an isolated pair of neutral Sc and Kr atoms, lowest electronic state found, relative to the separate atoms; scalar-relativistic r²SCAN (remark: not checked against measurements); interaction energy at a separation of 1.2 Å: 63.64 eV; interaction energy at a separation of 1.3 Å: 44.10 eV; interaction energy at a separation of 1.4 Å: 30.79 eV; interaction energy at a separation of 1.5 Å: 21.56 eV; interaction energy at a separation of 1.6 Å: 15.08 eV; interaction energy at a separation of 1.8 Å: 7.315 eV
Ru–La pair (neutral atoms, isolated), lowest electronic state found, relative to the separate atoms; scalar-relativistic PBE0 (remark: not checked against measurements); interaction energy at a separation of 1.4 Å: 29.55 eV; interaction energy at a separation of 1.5 Å: 14.84 eV; interaction energy at a separation of 1.6 Å: 5.757 eV; interaction energy at a separation of 1.8 Å: -2.820 eV; interaction energy at a separation of 2 Å: -5.013 eV
Sc–Se pair (neutral atoms, isolated), lowest electronic state found, relative to the separate atoms; scalar-relativistic LDA (remark: not checked against measurements); interaction energy at a separation of 1.2 Å: 46.14 eV; interaction energy at a separation of 1.3 Å: 29.54 eV; interaction energy at a separation of 1.4 Å: 18.23 eV; interaction energy at a separation of 1.5 Å: 9.930 eV; interaction energy at a separation of 1.6 Å: 4.218 eV; interaction energy at a separation of 1.8 Å: -2.309 eV
isolated neutral Sc–Sc atom pair, lowest electronic state found, relative to the separate atoms; scalar-relativistic Hartree-Fock (remark: not checked against measurements); interaction energy at a separation of 1.8 Å: 5.702 eV; interaction energy at a separation of 2 Å: 3.597 eV; interaction energy at a separation of 2.2 Å: 2.183 eV
an isolated pair of neutral Ar and W atoms, lowest electronic state found, relative to the separate atoms; scalar-relativistic MP2 (remark: not checked against measurements; lacks spin-orbit coupling, which matters here); interaction energy at a separation of 1 Å: 140.6 eV; interaction energy at a separation of 1.1 Å: 91.24 eV; interaction energy at a separation of 1.2 Å: 60.58 eV; interaction energy at a separation of 1.3 Å: 40.88 eV; interaction energy at a separation of 1.4 Å: 27.34 eV; interaction energy at a separation of 1.5 Å: 18.28 eV
He–Re pair (neutral atoms, isolated), lowest electronic state found, relative to the separate atoms; scalar-relativistic MP2 (remark: not checked against measurements; lacks spin-orbit coupling, which matters here); interaction energy at a separation of 1.2 Å: 8.742 eV; interaction energy at a separation of 1.3 Å: 6.151 eV; interaction energy at a separation of 1.4 Å: 4.654 eV; interaction energy at a separation of 1.5 Å: 3.438 eV; interaction energy at a separation of 1.6 Å: 2.567 eV; interaction energy at a separation of 1.8 Å: 1.554 eV
an isolated pair of neutral Ni and Pt atoms, lowest electronic state found, relative to the separate atoms; scalar-relativistic ωB97M-V (remark: not checked against measurements; lacks spin-orbit coupling, which matters here); interaction energy at a separation of 1 Å: 154.7 eV; interaction energy at a separation of 1.1 Å: 95.01 eV; interaction energy at a separation of 1.2 Å: 58.58 eV; interaction energy at a separation of 1.3 Å: 35.98 eV; interaction energy at a separation of 1.4 Å: 21.71 eV; interaction energy at a separation of 1.5 Å: 12.50 eV
S–Ag pair (neutral atoms, isolated), lowest electronic state found, relative to the separate atoms; scalar-relativistic PBE0 (remark: not checked against measurements); interaction energy at a separation of 1.2 Å: 41.90 eV; interaction energy at a separation of 1.3 Å: 26.43 eV; interaction energy at a separation of 1.4 Å: 16.33 eV; interaction energy at a separation of 1.5 Å: 9.629 eV; interaction energy at a separation of 1.6 Å: 5.169 eV; interaction energy at a separation of 1.8 Å: 0.315 eV
B–Co pair (neutral atoms, isolated), lowest electronic state found, relative to the separate atoms; scalar-relativistic LDA (remark: not checked against measurements); interaction energy at a separation of 0.35 Å: 765.6 eV; interaction energy at a separation of 0.4 Å: 544.8 eV; interaction energy at a separation of 0.45 Å: 396.8 eV; interaction energy at a separation of 0.5 Å: 290.7 eV; interaction energy at a separation of 0.6 Å: 154.9 eV; interaction energy at a separation of 0.7 Å: 81.74 eV
Ca–Ba pair (neutral atoms, isolated), lowest electronic state found, relative to the separate atoms; scalar-relativistic Hartree-Fock (remark: not checked against measurements); interaction energy at a separation of 0.25 Å: 11287.1 eV; interaction energy at a separation of 0.3 Å: 7268.8 eV; interaction energy at a separation of 0.35 Å: 4913.7 eV; interaction energy at a separation of 0.4 Å: 3469.4 eV; interaction energy at a separation of 0.45 Å: 2537.4 eV; interaction energy at a separation of 0.5 Å: 1890.4 eV
Cl–Sn pair (neutral atoms, isolated), lowest electronic state found, relative to the separate atoms; scalar-relativistic ωB97M-V (remark: not checked against measurements); interaction energy at a separation of 0.25 Å: 8926.5 eV; interaction energy at a separation of 0.3 Å: 5964.4 eV; interaction energy at a separation of 0.35 Å: 4073.8 eV; interaction energy at a separation of 0.4 Å: 2856.6 eV; interaction energy at a separation of 0.45 Å: 2070.1 eV; interaction energy at a separation of 0.5 Å: 1543.3 eV
Br–In pair (neutral atoms, isolated), lowest electronic state found, relative to the separate atoms; scalar-relativistic r²SCAN (remark: not checked against measurements); interaction energy at a separation of 0.3 Å: 10265.9 eV; interaction energy at a separation of 0.35 Å: 6957.7 eV; interaction energy at a separation of 0.4 Å: 4929.3 eV; interaction energy at a separation of 0.45 Å: 3470.6 eV; interaction energy at a separation of 0.5 Å: 2500.1 eV; interaction energy at a separation of 0.6 Å: 1409.2 eV
an isolated pair of neutral Rb and Cs atoms, lowest electronic state found, relative to the separate atoms; scalar-relativistic r²SCAN (remark: not checked against measurements); interaction energy at a separation of 0.35 Å: 7987.9 eV; interaction energy at a separation of 0.4 Å: 5477.7 eV; interaction energy at a separation of 0.45 Å: 3902.7 eV; interaction energy at a separation of 0.5 Å: 2889.9 eV; interaction energy at a separation of 0.6 Å: 1690.0 eV; interaction energy at a separation of 0.7 Å: 1009.4 eV
F–Sn pair (neutral atoms, isolated), lowest electronic state found, relative to the separate atoms; scalar-relativistic CCSD(T) (remark: not checked against measurements); interaction energy at a separation of 1.1 Å: 43.39 eV; interaction energy at a separation of 1.2 Å: 23.90 eV; interaction energy at a separation of 1.3 Å: 11.78 eV; interaction energy at a separation of 1.4 Å: 4.402 eV; interaction energy at a separation of 1.5 Å: -0.002 eV; interaction energy at a separation of 1.6 Å: -2.555 eV
Cs–Hg pair (neutral atoms, isolated), lowest electronic state found, relative to the separate atoms; scalar-relativistic ωB97M-V (remark: not checked against measurements); interaction energy at a separation of 0.9 Å: 588.1 eV; interaction energy at a separation of 1 Å: 373.3 eV; interaction energy at a separation of 1.1 Å: 239.9 eV; interaction energy at a separation of 1.2 Å: 156.9 eV; interaction energy at a separation of 1.3 Å: 104.6 eV; interaction energy at a separation of 1.4 Å: 70.98 eV
Ti–Y pair (neutral atoms, isolated), lowest electronic state found, relative to the separate atoms; scalar-relativistic ωB97M-V (remark: not checked against measurements); interaction energy at a separation of 0.6 Å: 854.1 eV; interaction energy at a separation of 0.7 Å: 516.3 eV; interaction energy at a separation of 0.8 Å: 315.7 eV; interaction energy at a separation of 0.9 Å: 194.6 eV; interaction energy at a separation of 1 Å: 124.3 eV; interaction energy at a separation of 1.1 Å: 79.55 eV
Ne–Rb pair (neutral atoms, isolated), lowest electronic state found, relative to the separate atoms; scalar-relativistic PBE0 (remark: not checked against measurements); interaction energy at a separation of 0.5 Å: 781.1 eV; interaction energy at a separation of 0.6 Å: 459.5 eV; interaction energy at a separation of 0.7 Å: 271.5 eV; interaction energy at a separation of 0.8 Å: 163.2 eV; interaction energy at a separation of 0.9 Å: 102.3 eV; interaction energy at a separation of 1 Å: 67.35 eV
an isolated pair of neutral Ag and Sn atoms, lowest electronic state found, relative to the separate atoms; scalar-relativistic LDA (remark: not checked against measurements); interaction energy at a separation of 2.4 Å: -2.416 eV
Sc–Au pair (neutral atoms, isolated), lowest electronic state found, relative to the separate atoms; scalar-relativistic Hartree-Fock (remark: not checked against measurements); interaction energy at a separation of 0.7 Å: 712.4 eV; interaction energy at a separation of 0.8 Å: 417.9 eV; interaction energy at a separation of 0.9 Å: 253.9 eV; interaction energy at a separation of 1 Å: 159.1 eV; interaction energy at a separation of 1.1 Å: 101.9 eV; interaction energy at a separation of 1.2 Å: 66.24 eV
F–Ge pair (neutral atoms, isolated), lowest electronic state found, relative to the separate atoms; scalar-relativistic r²SCAN (remark: not checked against measurements); interaction energy at a separation of 0.45 Å: 783.5 eV; interaction energy at a separation of 0.5 Å: 572.2 eV; interaction energy at a separation of 0.6 Å: 324.7 eV; interaction energy at a separation of 0.7 Å: 195.2 eV; interaction energy at a separation of 0.8 Å: 117.4 eV; interaction energy at a separation of 0.9 Å: 67.02 eV
an isolated pair of neutral Cd and Re atoms, lowest electronic state found, relative to the separate atoms; scalar-relativistic LDA (remark: not checked against measurements; lacks spin-orbit coupling, which matters here); interaction energy at a separation of 1.8 Å: 8.899 eV; interaction energy at a separation of 2 Å: 3.642 eV; interaction energy at a separation of 2.2 Å: 1.232 eV; interaction energy at a separation of 2.4 Å: 0.092 eV; interaction energy at a separation of 2.6 Å: -0.345 eV; interaction energy at a separation of 2.8 Å: -0.470 eV
an isolated pair of neutral Co and Pb atoms, lowest electronic state found, relative to the separate atoms; scalar-relativistic LDA (remark: not checked against measurements; lacks spin-orbit coupling, which matters here); interaction energy at a separation of 1 Å: 185.2 eV; interaction energy at a separation of 1.1 Å: 118.0 eV; interaction energy at a separation of 1.2 Å: 74.79 eV; interaction energy at a separation of 1.3 Å: 46.69 eV; interaction energy at a separation of 1.4 Å: 28.76 eV; interaction energy at a separation of 1.5 Å: 17.03 eV
Cl–Cd pair (neutral atoms, isolated), lowest electronic state found, relative to the separate atoms; scalar-relativistic CCSD(T) (remark: not checked against measurements; the basis may hold a barely bound electron too tightly); interaction energy at a separation of 0.45 Å: 2002.0 eV
isolated neutral Nb–Nb atom pair, lowest electronic state found, relative to the separate atoms; scalar-relativistic LDA (remark: not checked against measurements); interaction energy at a separation of 0.3 Å: 10141.6 eV; interaction energy at a separation of 0.35 Å: 6846.7 eV; interaction energy at a separation of 0.4 Å: 4874.9 eV; interaction energy at a separation of 0.45 Å: 3433.7 eV; interaction energy at a separation of 0.5 Å: 2455.9 eV; interaction energy at a separation of 0.6 Å: 1363.6 eV